First-principles data

- Ba3Sr4O7 (Immm): Boltzmann equation in the hybrid HSE06 mean ratio of phonon linewidth to phonon frequency at 300 K from the Boltzmann equation with HSE06 force constants 8.04 %
- Mg3SiO5 (P63mc), temperature: 300: Boltzmann equation in the hybrid HSE06 mean ratio of phonon linewidth to phonon frequency at 300 K from the Boltzmann equation with HSE06 force constants 8.46 %